Computed values

Q: What does PET-OMat-S (machine-learned potential) give for Nb2ZnC (space group P63/mmc) (+2% biaxial strain in the (10-10) plane, other dimensions held) (remark: without LO-TO splitting)?
A: The ω_max(Γ) is 634 cm^-1.

Task: estimate the GW (G0W0@r2SCAN) result for AlBP2 (space group No. 31).
Answer: computed lowest direct bandgap 1.541 eV

Q: What does PBEsol give for Sn2MgCaO6 (space group No. 44)?
A: The wavenumber of the lowest-lying optical phonon at the Brillouin zone centre (negative if imaginary) is 51.63 cm^-1, the mean high-frequency relative permittivity is 4.328 and the zero-frequency electronic refractive index (directional average) is 2.080.

Q: What does rSCAN give for calcium sulphide (space group No. 194) (+0.5% uniaxial strain along [11-20])?
A: The computed E_gap is 3.06 eV.
As measured, unstrained CaS (Fm-3m) has a band gap of 4.4 eV (indirect).